crystal  method  remark  Schottky barrier Φn [eV]  Schottky barrier Φp [eV]
single-layer HfS2/Ti3C2Cl2 interface  r²SCAN+rVV10 with HSE06 band edges  this method failed a lab check: a barrier's change between two contacts, against spectra  0.252  1.80